Formula; Space group; Theory; Result
ilmenite-type TlSbO3; R-3; r²SCAN+rVV10 shifted to the HSE06 gap; "ordinary-ray index of refraction at a wavelength of 589 nm 2.17; RI at 589 nm (along c) 2.12"
C6H14N4; C2/c; r²SCAN+rVV10 shifted to the HSE06 gap; "RI at 589 nm (vibration direction 17° from a) 1.59; n (E ∥ b, λ = 589 nm) 1.63; index of refraction at 589 nm for light polarized 18° from the c-axis 1.97"
DyFe3(BO3)4; P3_121; r²SCAN+U shifted to the HSE06 gap; "ordinary-ray index of refraction at a wavelength of 589 nm 2.01; RI at 589 nm (along c) 1.92"
Cs2HgSe2; Pbam; r²SCAN+rVV10 shifted to the HSE06 gap; "n (E ∥ a, λ = 589 nm) 2.51; n (E ∥ b, λ = 589 nm) 2.08; RI at 589 nm (along c) 1.94"
Ca2LuTaO6; P2_1/c; r²SCAN shifted to the HSE06 gap; "index of refraction at 589 nm for light polarized 50° from the c-axis 1.99; n (E ∥ b, λ = 589 nm) 2.01; RI at 589 nm (vibration direction 15° from a) 2.01"
NH4CrF4; P4_2/mbc; r²SCAN+U+rVV10 shifted to the HSE06 gap; "ordinary-ray index of refraction at a wavelength of 589 nm 1.52; RI at 589 nm (along c) 1.54"
Li3Tb3ZrS8; R-3m; r²SCAN shifted to the HSE06 gap; "ordinary-ray index of refraction at a wavelength of 589 nm 2.64; RI at 589 nm (along c) 2.44"
CeHBr2; R3m; r²SCAN+rVV10 shifted to the HSE06 gap; "ordinary-ray index of refraction at a wavelength of 589 nm 1.92; RI at 589 nm (along c) 1.86"
BaZnMnF7; P2_1/c; r²SCAN+U shifted to the HSE06 gap; "RI at 589 nm (vibration direction 20° from a) 1.54; n (E ∥ b, λ = 589 nm) 1.58; index of refraction at 589 nm for light polarized 24° from the c-axis 1.61"
NaCaTiCl6; C2/c; r²SCAN+U+rVV10 shifted to the HSE06 gap; "index of refraction at 589 nm for light polarized 22° from the c-axis 1.77; RI at 589 nm (vibration direction 22° from a) 1.79; n (E ∥ b, λ = 589 nm) 1.81"
Cs2RbAg3Bi2; R-3m; r²SCAN+rVV10 shifted to the HSE06 gap; "ordinary-ray index of refraction at a wavelength of 589 nm 4.07; RI at 589 nm (along c) 4.95"
KOsF8; P4/nmm; r²SCAN shifted to the HSE06 gap; "ordinary-ray index of refraction at a wavelength of 589 nm 1.77; RI at 589 nm (along c) 1.74"